Calculated properties

r2SCAN+rVV10 predicts that initially bare VN(100), after replacing 1.5 N per nm² by 3 Cl each (0.67 nm² cell) (remark: from a provisional projection; its electronic state is in doubt) has a baseline mean ICOHP per surviving V–N back bond, prior to modification, surface V that goes on to bond 1 added Cl of -3.49 eV and an avg. ICOHP (V–N back bonds, intact), after modification, surface V bound to 1 added Cl of -3.21 eV. r2SCAN+rVV10 gives H-adsorbed NbN(100) (θ = 10.3 H/nm², initially adsorbate-free surface) (0.78 nm² slab cell) (remark: a rebuilt layer, which a real surface needn't reach; from a provisional projection) a baseline mean ICOHP per surviving Nb–N back bond, prior to modification, surface Nb that goes on to bond 1 added H of -3.64 eV and an avg. ICOHP (Nb–N back bonds, intact), after modification, surface Nb bound to 1 added H of -3.51 eV.